- TaSi2 (P6222), randomly placed Si atoms on Ta sites, 5.8 per 100 lattice sites, or 17% of the Ta sites: PBEsol (remark: many defects may have changed form on relaxing) ρ_calc 8.09 g/cm3, volume change relative to the perfect crystal with the same number of lattice sites (uncertainty at least 0.5 percentage points) 0.6 %
- gaseous SeCl(SH)⁻, doublet, anion of: chloro(sulfanyl)selenium: ωB97X-D3(BJ) Se–Cl separation 2.667 Å, Se–S separation 2.226 Å, bond angle ∠(Cl–Se–S) 144 deg